MgRuO4 (Pnc2), neutral Mg vacancy, 24-atom cell; TM; near-Fermi-level density of states (DOS, window half-width ≈ 0.4 eV): 0.429 states/eV per atom
B4NP2As (Cm), Zn substituting for B (next to 3 As and 1 P), 1 in 16; r²SCAN+SOC; near-Fermi-level density of states (DOS, window half-width ≈ 0.4 eV): 0.045 states/eV per atom
tetragonal Sr4SbP2 (I-42d); rMS-RPBEl; near-Fermi-level density of states (DOS, window half-width ≈ 0.4 eV): 0.770 states/eV per atom
tetragonal W2Mn4GeSi (P4/mmm); DFT (LDA); near-Fermi-level density of states (DOS, window half-width ≈ 0.4 eV): 0.587 states/eV per atom
tetragonal TaPd9Ga2 (P4/mmm), neutral Ta vacancy, 48-site supercell; v2-sregTM (remark: doubtful); near-Fermi-level density of states (DOS, window half-width ≈ 0.4 eV): 0.612 states/eV per atom
trigonal Hf5Si3 (P-31m); r²SCAN+SOC; near-Fermi-level density of states (DOS, window half-width ≈ 0.4 eV): 0.462 states/eV per atom
theta-Al2Cu (I4/mcm), Mg substituting for Cu, 25% Mg; DFT (LDA); near-Fermi-level density of states (DOS, window half-width ≈ 0.4 eV): 0.309 states/eV per atom
tetragonal La4Ge2As (I-42d), Al dopant on a Ge site, 1 of 8 replaced; DFT-PBEsol; near-Fermi-level density of states (DOS, window half-width ≈ 0.4 eV): 0.736 states/eV per atom